DFT results

Task: estimate the HSE result for In₂YK₃O₆ (C2/m, no. 12).
Answer: theoretical smallest direct gap 4.30 eV and theoretical band gap in the presence of spin-orbit coupling 4.07 eV